Calculated properties

At the optB88-vdW level, PdPtAg10 (C2/m) shows a mean density of states in a window of roughly ±0.4 eV centred on E_F of 0.267 states/eV per atom. At the r2SCAN+SOC level, Sn2Ge7Si (Cm) shows a mean density of states in a window of roughly ±0.4 eV centred on E_F of 0.032 states/eV per atom. According to WC, La3Zn2 (I4/mmm) has a mean density of states in a window of roughly ±0.4 eV centred on E_F of 1.106 states/eV per atom. At the LDA level, NiCu (Pmmn) shows a mean density of states in a window of roughly ±0.4 eV centred on E_F of 1.327 states/eV per atom, an electron spin polarization in an energy window around E_F of -14.40 % and a largest atomic spin magnetic moment of 0.171 Bohr magnetons.